First-principles data

RPBE on r²SCAN+rVV10 geometries run on shorted FeCAP made of (001)-oriented Pca21 Hf0.5Zr0.5O2 and W(110) electrodes, abrupt single-domain model, ordered alloy of 8 cation layers, bcc W coherently strained to the film, cubic fluorite as the polarization reference, full Y substitution of the terminal cations and 1/2 O vacancies per terminal cation at the top interface, polarized upward (remark: not checked against measurements) finished: out-of-plane internal field E_int in the film (positive if parallel to the polarization) = -1.9 MV/cm
r²SCAN+rVV10 run on wurtzite-type Al0.67Sc0.33N(0001) capacitor with Ti-terminated TiN(111) electrodes at zero bias, film thickness 10 cation planes, less abundant cation ordered in zigzag chains, rock-salt-structured TiN strained in-plane to match the film, atomically sharp interfaces, single-domain state (remark: not checked against measurements; the electrode is strained by up to 5.6%) finished: out-of-plane internal field E_int in the film (positive if parallel to the polarization) = 4.9 MV/cm
LDA on r²SCAN+rVV10 geometries run on wurtzite-type AlN(0001) capacitor with Ti-terminated TiC(111) electrodes at zero bias, single-domain film of 8 cation layers, sharp interfaces, rocksalt TiC electrodes strained to the film lattice (remark: not checked against measurements) finished: out-of-plane internal field E_int in the film (positive if parallel to the polarization) = 4.0 MV/cm
TASK on r²SCAN+rVV10 geometries run on a shorted capacitor of tetragonal (P4mm) PbZr0.5Ti0.5O3 (001) between MoO2-ended SrMoO3(001) electrodes, 17 cation planes thick, ending in PbO, ordered alloy, cubic perovskite SrMoO3 strained to fit the film, abrupt single-domain model (remark: not checked against measurements; sensitive to spin; carriers spilled into the film in r2SCAN+rVV10, so barriers and fields reflect a pinned band edge, not the interface) finished: out-of-plane internal field E_int in the film (positive if parallel to the polarization) = -4.5 MV/cm
TASK on r²SCAN+rVV10 geometries run on shorted FeCAP made of (001)-oriented Pca21 Hf0.5Zr0.5O2 and Mo(110) electrodes, 8 cation planes thick, ordered alloy, bcc Mo strained to fit the film, abrupt single-domain model, polarization counted from cubic fluorite, with 1 O added for each outermost cation at its top interface, polarized away from the top interface (remark: not checked against measurements) finished: out-of-plane internal field E_int in the film (positive if parallel to the polarization) = -3.7 MV/cm
PBEsol on r²SCAN+rVV10 geometries run on wurtzite-type Ga0.67Sc0.33N(0001) capacitor with N-terminated NbN(111) electrodes at zero bias, film thickness 8 cation planes, less abundant cation ordered in zigzag chains, rock-salt-structured NbN strained in-plane to match the film, atomically sharp interfaces, single-domain state (remark: not checked against measurements; the electrode is strained by up to 6.2%; an electrode reconstructed) finished: out-of-plane internal field E_int in the film (positive if parallel to the polarization) = -2.8 MV/cm
LDA on r²SCAN+rVV10 geometries run on polar orthorhombic Hf0.5Zr0.5O2(001) thin film (space group Pca2_1) with silicon-terminated CoSi2(001) top and bottom electrodes shorted together, 8-cation-layer single-domain film, chemically ordered alloy, fluorite-type CoSi2 electrodes strained to match it, atomically abrupt interfaces, cubic fluorite as the polarization reference (remark: not checked against measurements; the electrode is strained by up to 5.1%) finished: out-of-plane internal field E_int in the film (positive if parallel to the polarization) = -0.4 MV/cm
PBEsol on r²SCAN+rVV10 geometries run on shorted FeCAP made of (111)-oriented Pca21 Hf0.5Zr0.5O2 and Ru(0001) electrodes, 6 cation planes thick, ordered alloy, at +2% biaxial strain, hcp Ru strained to fit the film, abrupt single-domain model, polarization counted from cubic fluorite (remark: not checked against measurements) finished: out-of-plane internal field E_int in the film (positive if parallel to the polarization) = 1.2 MV/cm